Task: estimate the GGA-PBEsol result for the (11-20) surface of ordered MnS0.5Te0.5 in R3m, rhombohedral (t_film = 6.3 Å) (remark: doubtful: it includes the strain energy of another functional's geometry).
Answer: surface energy σ 0.45 J m⁻²

Task: estimate the PET-OMat-S (machine-learned potential) result for the (11-20) surface of InBP2 in R3m (3.6 Å film).
Answer: surface energy σ 0.14 J m⁻²

Task: estimate the SCAN result for the (110) surface of clausthalite (lead monoselenide) (t_film = 11.0 Å) (remark: doubtful: it includes the strain energy of another functional's geometry).
Answer: surface energy σ 0.51 J m⁻²

Task: estimate the LDA result for the (110) surface of TiCoNiAl in P4mm, tetragonal (t_film = 8.3 Å) (remark: doubtful: it includes the strain energy of another functional's geometry).
Answer: surface energy σ 1.91 J m⁻²

Task: estimate the PET-OMat-S (machine-learned potential) result for the (010) surface of nickel monogermanide in Pmmn, orthorhombic (t_film = 8.4 Å).
Answer: surface energy σ 1.12 J m⁻²

Task: estimate the GGA-PBE result for the (100) surface of NbAs in I41md (3.4 Å film).
Answer: surface energy σ 1.68 J m⁻²

Q: What does SCAN give for the (001) surface of titanium(IV) oxide in Pnma, orthorhombic (t_film = 18.0 Å) (remark: doubtful: it includes the strain energy of another functional's geometry)?
A: The surface energy σ is 0.86 J m⁻².
Experimentally, TiO2 (rutile, P42/mnm) has a mean surface energy of 2.2 J/m² (calorimetry).

Q: What does LDA give for the (110) surface of L10 NiCu in P4/mmm, tetragonal (t_film = 3.4 Å)?
A: The surface energy σ is 2.49 J m⁻².

Task: estimate the GGA-PBE result for the (010) surface of ordered ZnS0.5Se0.5 in Cm, monoclinic (t_film = 9.7 Å) (remark: doubtful: it includes the strain energy of another functional's geometry).
Answer: surface energy σ 0.45 J m⁻²

Q: What does PBE+D3(BJ) give for the (110) surface of NaLiSiH6 in F-43m (7.5 Å film) (remark: doubtful: it includes the strain energy of another functional's geometry)?
A: The surface energy σ is 0.54 J m⁻².

Task: estimate the GGA-PBE result for the (11-20) surface of Sn2SbCl in R-3m, rhombohedral (t_film = 9.0 Å).
Answer: surface energy σ 0.27 J m⁻²

Q: What does PBE+D3(BJ) give for the (10-10) surface of Al2InN3 in P-3m1, trigonal (t_film = 7.9 Å) (remark: doubtful: it includes the strain energy of another functional's geometry)?
A: The surface energy σ is 3.27 J m⁻².

Q: What does GGA-PBEsol give for the (110) surface of L21 Co2FeSi (t_film = 5.9 Å)?
A: The surface energy σ is 2.25 J m⁻².

Task: estimate the WC result for the (11-20) surface of Lu in P63/mmc (10.4 Å film) (remark: doubtful: it includes the strain energy of another functional's geometry).
Answer: surface energy σ 1.26 J m⁻²

Task: estimate the GGA-PBE result for the (100) surface of YSc4N5 in C2/m (4.7 Å film).
Answer: surface energy σ 3.04 J m⁻²

Task: estimate the GGA-PBE result for the (100) surface of yttrium orthoniobate in P2_1, monoclinic (t_film = 5.2 Å).
Answer: surface energy σ 0.80 J m⁻²

Task: estimate the GGA-PBEsol result for the (11-20) surface of Al2CS in R3m, rhombohedral (t_film = 3.4 Å).
Answer: surface energy σ 0.79 J m⁻²

Task: estimate the MACE-MPA-0 (machine-learned potential) result for the (010) surface of CsPbBr3 in Pnma (6.7 Å film).
Answer: surface energy σ 0.16 J m⁻²

Q: What does GGA-PBE give for the (010) surface of NbW in Cmme (4.6 Å film)?
A: The surface energy σ is 2.69 J m⁻².

Task: estimate the GGA-PBEsol result for the (100) surface of Ag2CuAl in I-4m2, tetragonal (t_film = 5.7 Å).
Answer: surface energy σ 1.36 J m⁻²

Task: estimate the r2SCAN+D3(BJ)-ATM result for the (110) surface of Mo in Im-3m (6.6 Å film).
Answer: surface energy σ 3.39 J m⁻²
When Mo (Im-3m) is measured, the mean surface energy is 1.96 J/m² (solid-vapor, at the melting point).

Q: What does GGA-PBE give for the (010) surface of Bi2Sb2Se3Te3 in Cm (6.3 Å film)?
A: The surface energy σ is 0.24 J m⁻².

Q: What does PET-OMat-S (machine-learned potential) give for the (110) surface of Ti2CrN3 in I4/mmm, tetragonal (t_film = 4.2 Å)?
A: The surface energy σ is 1.06 J m⁻².

Task: estimate the GGA-PBEsol result for the (010) surface of Zr2Ti2CrN5 in Immm, orthorhombic (t_film = 6.5 Å).
Answer: surface energy σ 1.44 J m⁻²

Task: estimate the GGA-PBEsol result for the (10-10) surface of ordered Ta0.5Nb0.5C in P-3m1, trigonal (t_film = 13.5 Å).
Answer: surface energy σ 2.25 J m⁻²

Task: estimate the MS2 result for the (111) surface of face-centered cubic elemental barium (t_film = 10.7 Å).
Answer: surface energy σ 0.34 J m⁻²

Task: estimate the GGA-PBE result for the (010) surface of Ni2PI in Cm, monoclinic (t_film = 3.7 Å).
Answer: surface energy σ 0.27 J m⁻²

Task: estimate the r²SCAN result for the (110) surface of Ru2Cu3Al5 in C2/m, monoclinic (t_film = 15.9 Å) (remark: doubtful: it includes the strain energy of another functional's geometry).
Answer: surface energy σ 1.89 J m⁻²

Q: What does MACE-MPA-0 (machine-learned potential) give for the (11-20) surface of MgZnO2 in P3m1 (9.8 Å film)?
A: The surface energy σ is 1.13 J m⁻².

Task: estimate the GGA-PBE result for the (11-20) surface of SnGeSTe in R3m, rhombohedral (t_film = 4.1 Å) (remark: doubtful: it includes the strain energy of another functional's geometry).
Answer: surface energy σ 0.12 J m⁻²

Task: estimate the SevenNet-0 (machine-learned potential) result for the (010) surface of RuIrO4 in Cmmm (9.5 Å film).
Answer: surface energy σ 1.00 J m⁻²

Q: What does LDA give for the (100) surface of HfZrO4 in Pmmn (5.3 Å film)?
A: The surface energy σ is 2.05 J m⁻².